When the F₂RuY₂ (1 0 0) surface (space group I4/mmm, #139) (7.0 Å film) is calculated with BEEF-vdW (remark: doubtful: it includes the strain energy of another functional's geometry), the surface formation energy is 1.1 J/m². We ran MACE-MPA-0 (machine-learned potential) on the (010) surface of La3ScO6 (space group Amm2) (9.3 Å film) and found that its surface formation energy is 1.4 J/m². When the (110) surface of CaIr2Sn2 (space group P4/nmm) (6.5 Å film) is calculated with PET-MAD-S 1.6 (machine-learned potential), the surface formation energy is 1.2 J/m². We ran DFT-r2SCAN on a (10$\bar{1}$0)-oriented surface of Y$_4$PdAg$_2$Ga (space group #166) (4.3 Å film) and found that its surface formation energy is 1.2 J/m². When a (100)-oriented surface of Mg$_3$La$_2$Pd$_2$ (space group #12) (9.6 Å film) is calculated with r2SCAN+SOC (remark: doubtful: it includes the strain energy of another functional's geometry), the surface formation energy is 1.0 J/m². We ran MACE-MPA-0 (machine-learned potential) on a (11$\bar{2}$0)-oriented surface of RbAlSbH (space group #160) (17.5 Å film) and found that its surface formation energy is 0.4 J/m². When the (010) surface of Ti2N2O (space group Cmc21) (6.0 Å film) is calculated with DFT-HSE06, the surface formation energy is 1.4 J/m². We ran r2SCAN+SOC on a (001)-oriented surface of TiW$_2$ (space group #139) (9.5 Å film) and found that its surface formation energy is 4.6 J/m². When a (100)-oriented surface of ScTaO$_4$ (space group #31) (3.9 Å film) is calculated with DFT-PBEsol, the surface formation energy is 0.5 J/m². We ran DFT-HSE06 on a (10$\bar{1}$0)-oriented surface of CaAuAl (space group #189) (18.5 Å film) (remark: doubtful: it includes the strain energy of another functional's geometry) and found that its surface formation energy is 0.8 J/m². We ran HISS on a (100)-oriented surface of CoPd$_2$ (space group #12) (9.7 Å film) (remark: doubtful: it includes the strain energy of another functional's geometry) and found that its surface formation energy is 1.6 J/m². When a (110)-oriented surface of Sc$_3$Ru$_2$Cu (space group #123) (4.5 Å film) is calculated with DFT-HSE06 (remark: doubtful: it includes the strain energy of another functional's geometry), the surface formation energy is 1.8 J/m². When a (11$\bar{2}$0)-oriented surface of SrRuNiO$_6$ (space group #149) (5.0 Å film) is calculated with SevenNet-l3i5 (machine-learned potential), the surface formation energy is 0.6 J/m². We ran DFT-PBEsol on a (10$\bar{1}$0)-oriented surface of Nb$_6$C$_5$N (space group #162) (4.6 Å film) and found that its surface formation energy is 3.6 J/m². When a (101)-oriented surface of RuNi$_4$Al$_5$ (space group #123) (11.4 Å film) is calculated with OFR2 (remark: doubtful: it includes the strain energy of another functional's geometry), the surface formation energy is 2.5 J/m². When a (001)-oriented surface of Zr$_4$In$_2$N (space group #141) (13.8 Å film) is calculated with r2SCAN+D3(BJ)-ATM+SOC (remark: doubtful: it includes the strain energy of another functional's geometry), the surface formation energy is 1.4 J/m².